Computed values

We ran HSE06-D3(BJ)//r²SCAN+rVV10 on the etch step (*NH)(*O)2SiF + HF(g) + NH3(g) → (*O)2SiF2···*NH2 + NH3(g) (HF adding across the Si-N back bond, with NH3 as the proton's relay; NH in place of one of the site's O neighbours) on α-cristobalite SiO2(101) with 4.9 single silanols per nm² (1.63 nm² cell) (remark: r2SCAN+rVV10 missed its lab check on barriers; a higher saddle may lie on the way; the saddle covers only a later part of the step) and found that its activation barrier relative to the adsorbed state is 0.63 eV, its TS energy relative to separated reactants is -0.86 eV and its maximum energy climb along the path through desorption, from any state to a later one is 1.04 eV.